Calculated properties

A (100) slab of Bi4Sc5Se [No. 139] (8.3 Å thick film) was studied in r2SCAN, where its vacuum work function equals 3.83 eV.
A (100) slab of ScSrAs [No. 129] (6.4 Å thick film) was studied in MS-B86bl (remark: doubtful), where its vacuum work function equals 2.94 eV.
A (10-10) film of Ca3PtAl3Sn2 (about 12 Å thick (on the ordered crystal's own axes), with Sr for the outermost Ca) was studied in LDA, where its vacuum work function equals 3.05 eV.
Within HISS+SOC, a two-dimensional (2D) nanosheet of antimony monophosphide [No. 2] (1 layer thick) (remark: doubtful) is found to have a vacuum work function of 4.62 eV.